- hexagonal Pd3Ru3GeSi2 [P-6, no. 174]: DFT (PBE) ΔHf -0.33 eV/atom
- HfTaNb5N7 [Cm]: DFT (PBEsol) ΔHf -1.32 eV/atom
- monoclinic ordered WGe0.5Si1.5 [Pm, no. 6]: RPBE (remark: doubtful: it includes the strain energy of another functional's geometry) ΔHf -0.17 eV/atom
- orthorhombic ordered W0.75Mo0.25Se1.5Te0.5 [Pmm2, no. 25]: PBE+D3(BJ) ΔHf -0.46 eV/atom
- tetragonal Ba3GeSe4 [P4/mmm, no. 123]: r2SCAN meta-GGA ΔHf -1.70 eV/atom
- monoclinic Ir2PdNiGe4 [Pm, no. 6]: DFT (PBE) (remark: doubtful: it includes the strain energy of another functional's geometry) ΔHf -0.34 eV/atom
- rhombohedral ordered Si0.5Sn0.5 [R-3m, no. 166]: DFT (PBEsol) (remark: doubtful: it includes the strain energy of another functional's geometry) ΔHf 0.23 eV/atom
- cubic Hf5SiN8 [F-43m, no. 216]: PET-OMat-S (machine-learned potential) ΔHf -1.51 eV/atom
- cubic ThAs [Pm-3m, no. 221]: PBEsol+SOC ΔHf -1.14 eV/atom
- PtS2 [P-3m1]: MACE-MPA-0 (machine-learned potential) (remark: doubtful: it includes the strain energy of another functional's geometry) ΔHf -0.29 eV/atom; vs observed: formation enthalpy = -26.64 kcal/mol (298 K)
- rhombohedral ordered CoSi0.25Ge0.75 [R3, no. 146]: DFT (PBEsol) ΔHf -0.40 eV/atom
- Ag2GaAlTe4 [I-4]: DFT-LDA ΔHf -0.26 eV/atom